First-principles data

MgFeO3 in R-3, No. 148 by r2SCAN+U → shear modulus 86.2 GPa, Young's modulus E 220 GPa, Poisson's ratio σ 0.28, crystallographic density Dx 4.26 g/cc, bulk modulus (K) 164 GPa, universal anisotropy factor AU 0.14
Sr5Ga2Sn in I4/mcm, No. 140 by r2SCAN → mean atoms-in-molecules (AIM) charge on Sr 1.24 e, mean atoms-in-molecules (AIM) charge on Ga -1.74 e, mean atoms-in-molecules (AIM) charge on Sn -2.71 e